Calculated properties

Formula & Case & Method & ν$_{harm}$ [1/cm] \\
\hline
wurtzite aluminum nitride & zirconium-hydrogen pair (Zr$_{\mathrm{Al}}$–H$_{\mathrm{i}}$), charge -1, Cs symmetry, local vibrational mode: the highest of 3, mainly a stretch of Zr-H & HSE06 at r2SCAN's lattice & 1877 \\